DFT results

SevenNet-0 (machine-learned potential) gives BaO6SrTiZr in Pmm2 a Debye temperature Θ_D from the average sound velocity of 494.8 K.
GGA-PBE predicts that N3PY4 in Pm-3m has a Debye temperature Θ_D from the average sound velocity of 546.2 K.
GGA-PBEsol predicts that CaSiGe in R3m has a Debye temperature Θ_D from the average sound velocity of 418.8 K.
GGA-PBEsol gives GeSi3Sn2 in Imm2 a Debye temperature Θ_D from the average sound velocity of 344.6 K.